Calculated properties

compound, symmetry, case, theory, remark, result, observed
rock-salt ZrC, Fm-3m, -, PW91, -, average DOS within approximately ±0.4 eV of the Fermi level 0.163 states/eV per atom, -
Ta3Ti, "Fm-3m, No. 225", -, r2SCAN meta-GGA, -, volume 18 Å3/atom, -
wurtzite gallium monoarsenide (10-10) surface, "P63mc, No. 186", 7.0 Å thin film, PBE0@PBE, -, ionization energy 5.7 eV, GaAs (F-43m): ionisation energy 5.5 eV (sum of gap and electron affinity)
Fe2Co2Ni, C2/m, "(001) surface, 16.4 Å film", DFT (PBE), -, average DOS within approximately ±0.2 eV of the Fermi level 1.049 states/eV per atom; spin polarisation near the Fermi level -68.75 %; largest atomic spin magnetic moment 2.890 μ_B, -
InAl2Sb3, P3m1, "(11-20) surface, 6.7 Å film", PBEsol+D3, doubtful: it includes the strain energy of another functional's geometry, γ_surf 0.7 J m-2, -
C2GeSn, -, sheet, PET-OMat-S (machine-learned potential), doubtful: the cell and its end members may not have kept one structure, enthalpy of mixing from the two-dimensional end members GeC and SnC of the same structure type 47.40 meV/atom, -
SrNi2As2, I4/mmm, "(101) surface, 11.6 Å film", DFT (PBE), -, ⟨dNN⟩ 2.490 Å; film thickness (nucleus to nucleus) 10.73 Å; shortest nearest-neighbor distance 2.292 Å, -
FeP2Sc3Y3, "Amm2, No. 38", -, r2SCAN meta-GGA, -, calculated electronic band gap 0.0 eV, -